Simulation summary

According to PBE, Zn2HfSnN4 (Pc) (at 16 GPa) has a longest Sn–neighbour distance in the first coordination sphere of 2.042 Å and a (V − V0)/V0 of -9.080 %.

According to PBE, SnGeSb4Te8 (#8) (uniaxially strained by +1% along [001]) has a longest Sn–neighbour distance in the first coordination sphere of 3.511 Å and a mean transverse strain ε_trans of -0.133 %.

According to r²SCAN, Au3Ag2In2Sn3 (#6) (pressure: 1.5 GPa) has a longest Sn–neighbour distance in the first coordination sphere of 3.726 Å and a (V − V0)/V0 of -2.121 %.

At the PBE level, ordered Sn0.75Si0.25O2 (#65) shows a longest Sn–neighbour distance in the first coordination sphere of 2.105 Å.

At the PBEsol level, ordered Sn1.5Ge1.5N4 (#6) (+2.25% biaxial strain parallel to (001)) shows a longest Sn–neighbour distance in the first coordination sphere of 2.073 Å and a strain perpendicular to the (001) plane of -1.812 %.

According to r2SCAN+D3(BJ), TaSnPt2Te8 (#10) (+1.5% biaxial strain parallel to (001)) has a longest Sn–neighbour distance in the first coordination sphere of 2.974 Å and a strain perpendicular to the (001) plane of -1.170 %.

At the PBEsol level, GeSi4C4Sn (#44) (-1.5% biaxial strain parallel to (001)) shows a longest Sn–neighbour distance in the first coordination sphere of 2.144 Å and a strain perpendicular to the (001) plane of 1.168 %.

At the PBEsol level, PtSn3P2 (P1) shows a longest Sn–neighbour distance in the first coordination sphere of 2.828 Å.

At the LDA level, Ag3Cu3Sn2 (#6) (uniaxially strained by +1.5% along [010]) shows a longest Sn–neighbour distance in the first coordination sphere of 2.977 Å and a mean transverse strain ε_trans of -0.549 %.

According to rev-vdW-DF2, α-tin(II) sulfide (#62) has a longest Sn–neighbour distance in the first coordination sphere of 2.695 Å.

At the PBE level, epsilon-Ag3Sn (Pmmn) (-0.8% uniaxial strain along [001]) shows a longest Sn–neighbour distance in the first coordination sphere of 3.060 Å and a mean transverse strain ε_trans of 0.322 %.

At the PBE+D3(BJ) level, ordered SnS0.75Se1.25 (#8) (+2% biaxial strain parallel to (100)) shows a longest Sn–neighbour distance in the first coordination sphere of 2.747 Å and a strain perpendicular to the (100) plane of -2.315 %.

At the r²SCAN level, Ag5CuSn2 (#25) (uniaxially strained by -1% along [010]) shows a longest Sn–neighbour distance in the first coordination sphere of 3.053 Å and a mean transverse strain ε_trans of 0.365 %.

At the PBEsol level, Ba2SnTiO6 (#38) (uniaxially strained by +1% along [001]) shows a longest Sn–neighbour distance in the first coordination sphere of 2.076 Å and a mean transverse strain ε_trans of -0.180 %.

At the PBEsol level, Cu2CoSnSe4 (copper cobalt tin selenide) (#42) shows a longest Sn–neighbour distance in the first coordination sphere of 2.636 Å.

According to r²SCAN, Sn3SeTe2 (#12) (uniaxially strained by -0.8% along [010]) has a longest Sn–neighbour distance in the first coordination sphere of 3.206 Å and a mean transverse strain ε_trans of 0.252 %.

According to PBE, Pb2TiSnO6 (#25) (+1.5% biaxial strain parallel to (100)) has a longest Sn–neighbour distance in the first coordination sphere of 2.315 Å and a strain perpendicular to the (100) plane of -1.146 %.

According to PBE, CuSn4AuBi4 (C2) (+1.6% biaxial strain in the (001) plane) has a longest Sn–neighbour distance in the first coordination sphere of 3.424 Å and a strain perpendicular to the (001) plane of -1.440 %.

At the PBE level, Sn3GeSi2N8 (#6) (-0.75% biaxial strain parallel to (001)) shows a longest Sn–neighbour distance in the first coordination sphere of 2.095 Å and a strain perpendicular to the (001) plane of 0.596 %.

At the PBEsol level, ε-Cu3Sn (Pmmn) (-2% uniaxial strain along [001]) shows a longest Sn–neighbour distance in the first coordination sphere of 2.750 Å and a mean transverse strain ε_trans of 0.732 %.

According to PBE, ordered SnS0.5Se0.5 (#25) (+2% biaxial strain parallel to (001)) has a longest Sn–neighbour distance in the first coordination sphere of 3.240 Å and a strain perpendicular to the (001) plane of -1.581 %.

According to r²SCAN, SnGeSi (#44) has a longest Sn–neighbour distance in the first coordination sphere of 2.756 Å.

According to PBEsol, SnWO5 (#6) (+1.5% biaxial strain parallel to (001)) has a longest Sn–neighbour distance in the first coordination sphere of 2.145 Å and a strain perpendicular to the (001) plane of -0.261 %.

At the r²SCAN level, SnPbZrNbO6 (#44) shows a longest Sn–neighbour distance in the first coordination sphere of 2.380 Å.

At the PBE level, Ba3Ti2SnO9 (#25) (uniaxially strained by -0.8% along [100]) shows a longest Sn–neighbour distance in the first coordination sphere of 2.124 Å and a mean transverse strain ε_trans of 0.257 %.

At the rev-vdW-DF2 level, SnWSe4 (#10) shows a longest Sn–neighbour distance in the first coordination sphere of 2.808 Å.

At the PBEsol level, Sr2SnZrO6 (Pmm2) (at 8 GPa) shows a longest Sn–neighbour distance in the first coordination sphere of 2.030 Å and a (V − V0)/V0 of -4.463 %.

According to PBEsol, ordered Sn0.5Si0.5O2 (#65) (-0.75% biaxial strain parallel to (010)) has a longest Sn–neighbour distance in the first coordination sphere of 2.082 Å and a strain perpendicular to the (010) plane of 0.173 %.

According to PBEsol, MgSnH3 (#63) (pressure: 4 GPa) has a longest Sn–neighbour distance in the first coordination sphere of 2.434 Å and a (V − V0)/V0 of -8.292 %.

At the rev-vdW-DF2 level, ZnSn2GeO4 (Cm) (at 4 GPa) shows a longest Sn–neighbour distance in the first coordination sphere of 2.335 Å and a (V − V0)/V0 of -6.910 %.

According to PBEsol, Mg14SnSb (Amm2) (+2.4% biaxial strain in the (001) plane) has a longest Sn–neighbour distance in the first coordination sphere of 3.480 Å and a strain perpendicular to the (001) plane of -2.126 %.

At the PBEsol level, Ag4PdNiSn2 (#6) (+1% biaxial strain parallel to (001)) shows a longest Sn–neighbour distance in the first coordination sphere of 2.995 Å and a strain perpendicular to the (001) plane of -1.356 %.